With PBEsol, we obtain for Li₃AcAs₂ (space group P3̄m1, No. 164) a bulk modulus of 51 GPa.